DFT results

[DD-PBE0] two H at a single O vacancy site in amorphous In Ga Zn oxide with In, Ga and Zn in the atomic ratio 2:1:2, n = 7 electron-trap sites, EF = E_CBM (remark: a learned potential made the glass; not checked against measurements): percentage of sites with q = +2 as the lowest-energy charge state = 100 %
[r²SCAN ΔSCF] Si, Sn–S defect pair (SnSi–SSi), charge 0, atom: Si with 3 Si at 2.33 to 2.34 Å and 1 S at 2.43 Å, 2.4 Å from the defect (remark: such values missed their lab check; one k-point can split like atoms by about 0.3 eV; the frozen core may make Si's shifts 10 to 20% too large): initial-state term of ΔEB(Si 2p) (defective minus perfect crystal) = 0.56 eV
[ωB97X-D3(BJ)] gaseous Mo(CO)4(SMe2)⁺, doublet, cation of: tetracarbonyl(dimethyl sulfide)molybdenum: shortest distance from the central molybdenum atom to a ligand carbon atom = 2.000 Å, longest Mo(center)–C(ligand) distance = 2.103 Å, R_Mo–S = 2.418 Å, narrowest C–Mo–C angle = 90 °, largest ∠C–Mo–C = 180 °, min ∠C-Mo-S = 90 °
[DFT-PBEsol] Y:ZrO2, monoclinic P21/c, with Y on 6.25% of cation sites, compensating V_O on 1.56% and uncompensated V_O on 3.12% of O sites, 0 GPa, Zr30Y2O61 quasirandom supercell, single configuration (remark: not checked against measurements): mean static relative permittivity at constant strain = 20.5, tr(ε∞)/3 = 5.72, lowest principal static dielectric constant at constant strain = 17.2, intermediate principal static dielectric constant at constant strain = 21.1, largest principal low-frequency dielectric constant, clamped (fixed strain) = 23.3
[rev-vdW-DF2] amorphous SiO2 with 4.1 OH per nm², band of the Hf-N stretch of N bonded to two C and Hf (mixed with the rock of CH3 bonded to N; the higher in wavenumber of 2 such; one mode per cell) at the reacting site before the step O-H* + O-Hf(C5H5)(NMe2)2* → (O)2Hf(C5H5)(NMe2)* + HNMe2 (earlier: HfCp(NMe2)3 binds at O-H and loses NMe2 as HNMe2), 1.5 nm² cell (remark: not checked against measurements; one small patch, and a learned potential made the glass): integrated IR absorption intensity per cell, polarised along the surface normal = 0.6 km/mol
[DFT-HSE06] rhombohedral AlF3, substitutional N on the F site (NF) (remark: the host's gap may be too narrow): (+/0) thermodynamic transition level above the valence band edge = 2.63 eV, (+/0) thermodynamic transition level below the conduction band edge = 7.91 eV, (0/-) thermodynamic transition level above the valence band edge = 7.04 eV, (0/-) thermodynamic transition level below the conduction band edge = 3.50 eV, (-/2-) thermodynamic transition level above the valence band edge = 9.46 eV, (-/2-) thermodynamic transition level below the conduction band edge = 1.08 eV
[transition-state theory on r²SCAN-D4//ωB97M-V] gas-phase reaction AsH2(iPr) → AsH + C3H8 (remark: not checked against measurements; the products need a change of spin): log10 k∞ (s⁻¹) at 200 °C = -8.6, log10 k∞ (s⁻¹) at 300 °C = -4.8, log10 k∞ (s⁻¹) at 400 °C = -2.1
[DD-PBE0] F occupying the oxygen site in amorphous 1:4:1 In-Ga-Zn oxide, O position with first-shell Ga at 1.88, 1.89, 2.00 Å in the undefected host, EF at the CB minimum, (1/2)F2 and (1/2)O2 as energy references (remark: a learned potential made the glass; not checked against measurements; one site in one model; may include the glass's own relaxation; the ion has left its site, so it's more like an interstitial near a neutral vacancy; includes a lasting rearrangement of the glass): energy required to form the defect in charge state -1 = 0.06 eV
[ωB97M-V/SMD//B3LYP-D4] wet chemical oxidation of the Ge-Sn bond in GeSn (cluster model Ge(OH)3-SnH3) by aqueous H2O2, 3 additional explicit water molecules, 1 M etchant, stepwise oxidation (remark: this method missed its lab check; probably too high, as this functional overestimates saddles with a long O-O bond): maximum Gibbs energy rise from the reactants or any minimum to a later transition state at 25 °C = 129.2 kJ mol⁻¹, per-bond log10 TST rate (rate in s⁻¹) for 1 M etchant at T = 25 °C = -9.8, Eyring log(k2/M⁻¹ s⁻¹) per bond at 25 °C and infinite dilution = -9.8
[PBEsol on r²SCAN geometries] CoSi2 in Fm-3m, substitutional Au on the Si site (AuSi) (remark: not checked against measurements): heat of solution of gold (references: bulk Au and bulk Si) = 2.30 eV
[r²SCAN+rVV10] wurtzite-type Al0.75Sc0.25N with gallium substituted on 16.7% of the cation sites, (0001) film, biaxial strain ε = -3%, one Al28Sc12Ga8N48 quasirandom cell, no domain walls: clamped-ion e33 = -0.78 C/m2, e33^int = 1.98 C/m2, clamped-ion elastic constant C33 = 441 GPa
[ωB97M-V//ωB97X-D3(BJ)] gas-phase dissociation Ti(iPr)Cl3⁻ → TiCl3⁻ + iPr (remark: not checked against measurements): fragmentation energy at 0 K = 2.07 eV
[DFT-r2SCAN] a-GaZnO (Ga:Zn = 1:2), O atom (bonded to 4 Zn; 3.73 Å from the defect) at an O vacancy holding one H (charge -1; as H on metal; the missing O was bonded to 2 Ga and 1 Zn; nearest metals Zn at 1.6 Å, Ga at 1.8 Å, Zn at 3.0 Å, Ga at 3.2 Å and Zn at 3.3 Å) (remark: not checked against measurements; a learned potential made the glass; metals trap two of the electrons, and in HSE06 such forms are almost never as stable as charge +1; without the cell's charged background, about 0.2 eV higher per unit of positive charge; with the core hole its sign may differ): O 1s BE shift (initial state only) vs. mean O BE of the defect-free film = 0.09 eV, initial-state oxygen 1s core-electron binding energy minus that of the same atom without the defect = -0.01 eV
[rev-vdW-DF2] a 2-atom Sn cluster on bare AlN(10-10), lowest form found, unreacted with the surface (remark: the same calculation in r2SCAN+rVV10 missed its lab check): cluster binding energy per atom vs. separated adatoms on the surface (positive = bound) = 0.24 eV, reaction energy for cluster(N) → cluster(N−1) + isolated adatom, all adsorbed = 0.47 eV
[r²SCAN + Landauer transport] Ni substituting for Si at the (112)[1-10] symmetric tilt grain boundary in C11b MoSi2, 1.22 solute atoms per nm² (remark: this method missed its lab check on pure metals' clean boundaries; may not be converged; sensitive to the cell, as the crystal has few channels): segregation-induced change in GB specific resistance = 32.1 fΩ m², AR = 47.0 fΩ m², R̄ = 85.9 %, Landauer–Büttiker conductance per unit area = 0.01828 ×10¹⁵ S/m²
[r²SCAN+rVV10] amorphous InGaZnO4 with 6.9 OH per nm², reaction [C6H6N]* + HfCl4 → Cl* + [C6H6N]HfCl3 at a full inhibitor layer of aniline (bound by aniline + OH* → C6H6N* + H2O; 4.3 per nm²), less one molecule per cell,, 1.16 nm² cell (remark: not checked against measurements; from a constrained structure, not a true saddle; one patch of a glass that a learned potential made; the slab has a lower form): ETS relative to the separated reactants = -0.46 eV, barrier height measured from the adsorbed state = 0.81 eV